Compound & System & Theory & Remark & Result \\
\hline
aqueous cleavage of the Si-O bond of Si(OH)2-O in the ring Si(OH)2O(SiH2O) (a cluster model of strained SiO2) by F⁻ & 3 further explicit waters, etchant at 1 mol/L, associative path & LC-ωPBE-D3(BJ)/SMD//B3LYP-D4 & this method missed its lab check & Gibbs free energy of association of the separated reactants into the reactant complex at 25 °C 11.9 kJ mol⁻¹; activation free energy from the separated reactants to the first transition state (Si–F bond formation) at 25 °C 31.3 kJ mol⁻¹; free energy ΔG of the reaction intermediate referenced to infinitely separated reactants (adduct, 25 °C) -21.5 kJ mol⁻¹; G_rel(TS2) at 25 °C (Si–O bond rupture, isolated reactants = 0) -19.2 kJ mol⁻¹; free energy of the product complex with respect to the isolated reactants at 25 °C -65.4 kJ mol⁻¹ \\
bare TiN(100) & Br atom (bonded to Hf, and to Ti of the surface; one of 4 alike) of intact adsorbed HfBr4, coverage 0.86 per nm² & r2SCAN ΔSCF on r2SCAN+rVV10 geometries & not checked against measurements & BE(Br 3d5/2) + Φ(adsorbate-free surface) − BE(Br 3d5/2, Br bonded to Hf in HfBr4 gas) -3.54 eV; Br 3d5/2 initial-state shift vs. Hf-bound Br in HfBr4(g), adsorbate-free surface work function added -1.49 eV; final-state term of ΔBE(Br 3d5/2) vs. Br bonded to Hf in gas-phase HfBr4, after adding the work function Φ of the adsorbate-free surface -2.05 eV \\
Σ57 (871)[-111] symmetric tilt grain boundary in fcc Ir & - & r2SCAN & - & maximum interstitial hole radius (hole center to nearest nucleus) 2.20 Å \\
low-density amorphous InGaZnO4 (4.75 g/cm³) & H atom (neighbours Zn at 1.57 Å (which has 3 O); nearest O at 2.65 and 2.70 Å) with the most spin in its sphere at interstitial H (charge 0; as H on metal; nearest metals Zn at 1.6 Å, Ga at 3.5 Å, Ga at 4.1 Å, Ga at 4.2 Å and In at 4.4 Å) & LAK on r2SCAN geometries & a learned potential made the glass; this form is never the stable one in HSE06 & s-like net spin within the atom's PAW radius 0.172 electrons \\
the reaction SiH2Cl2* → SiH2Cl* + Cl* on Rh(211) & - & harmonic transition-state theory on RPBE//rev-vdW-DF2 & it probably has a faster way to split; the saddle is mainly another motion than the bond's breaking; further bonds break past the saddle & log10 γ at 300 °C, γ = reaction probability per gas-surface collision -5.6 \\
BH* + * → B* + H* on Mo(321), with * a surface site & - & harmonic transition-state theory on rev-vdW-DF2 & this method missed its lab check on barriers & lg(k_fwd/s⁻¹) at 200 °C 9.4; lg(k_fwd/s⁻¹) at 300 °C 10.1; lg(k_fwd/s⁻¹) at 400 °C 10.5; log10 of the reverse rate coefficient in s⁻¹ per surface site at 300 °C, for unit coverages of the reacting species 9.6 \\
metal–ligand bond cleavage on Ru(0001) (Ru(cyclo[CCHCHCHCHCH])(chd)* → Ru(chd)* + cyclo[CCHCHCHCHCH]*) & chd: 1,3-cyclohexadiene & RPBE//rev-vdW-DF2 & - & reaction barrier measured from the adsorbed reactant 0.45 eV \\
GaN & V_Ga-V_N, net spin 1 μB at charge +3 and 2 μB at charge +2 & HSE06 & the spin is unsure; may be a broken-symmetry spin state; such barriers missed their lab check, and real ones can be far lower & classical hole capture barrier at charge +2 from the configuration coordinate diagram 0.09 eV; Marcus barrier for hole capture in charge state +2 0.08 eV \\
amorphous indium-zinc oxide (2:1 In:Zn) & O atom (bonded to 3 In and 1 Zn at 2.01 to 2.23 Å), defect-free, quenched sample 1 & HSE06 on r2SCAN geometries & such values missed their lab check; a learned potential made the glass & ¹⁷O quadrupolar coupling constant C_Q -2.95 MHz \\
P-doped amorphous SiO2 (PSG) with eight Si atoms for every P atom (simulation cell Si32P4O74) & reaction P=O + HF → P(F)-OH of one molecule with one P=O bond, at one 1.45 Å bond picked as typical, with the attacked P bonded to O at 1.45, O at 1.57, O at 1.57 and O at 1.58 Å, and the double bond's O to 1 P & rev-vdW-DF2 on r2SCAN+rVV10 geometries & not checked against measurements; the glass is a bond-switching model & pre-reactive complex energy relative to the separated reactants (free molecule and empty glass) -0.66 eV \\
clean silicon (001) 2×1 surface under an equibiaxial in-plane strain of −1.5% & reaction GeH4(g) → GeH3* + H* (dissociative adsorption) at the two atoms of one dimer (bare Si and bare Si), 2.29 nm² cell & r2SCAN+rVV10 & - & transition-state interatomic distance of the Ge–Si bond made in the reaction 2.95 Å; transition-state interatomic distance of the H–Si bond made in the reaction 1.59 Å; transition-state interatomic distance of the Ge–H bond broken in the reaction 1.84 Å; lower limit of the transition-state imaginary frequency 215 cm^-1 \\
gas-phase reaction GeCl2(OH)2 → GeCl(OH)2 + Cl & - & a collision-limit estimate on PBE0-D3(BJ) & not checked against measurements & log10 of an upper bound on the high-pressure rate constant in s⁻¹ at 200 °C -25.2; log10 of an upper bound on the high-pressure rate constant in s⁻¹ at 300 °C -17.9; log10 of an upper bound on the high-pressure rate constant in s⁻¹ at 400 °C -12.7 \\
the reaction CH2N* → CH2* + N* on Al/Co-terminated CoAl(110) & - & RPBE//rev-vdW-DF2 & not checked against measurements & reaction energy for separately adsorbed reactants and products 0.49 eV \\
SiO2(0001) (α-quartz, 9.7 geminal SiOH/nm²) & etch step (*O)2Si(OH)2 + H3PO4(g) → (*O)Si(OH)2(OPO(OH)2) + *OH (H3PO4 breaking the Si-O back bond), 1.44 nm² cell & HSE06-D3(BJ)//r2SCAN+rVV10 & not checked against measurements & reactant adsorption energy (negative if bound) -1.03 eV; E_rxn (product minus isolated reactants) 0.07 eV; ΔE_r for the best of the sites examined (separated reactants to product) -0.46 eV \\
gaseous NH3 & name: ammonia & r2SCAN-D4//ωB97X-D3(BJ) & this method's mean absolute error is over its lab check's limit & vertical ionization energy 10.70 eV \\
the Σ27 (115)[1-10] symmetric tilt grain boundary in bcc W & - & r2SCAN + Landauer transport & this method missed its lab check & area-specific resistance 1.24 fΩ m²; average probability of electron reflection 52.0 %; Landauer G/A 0.4201 ×10¹⁵ S/m² \\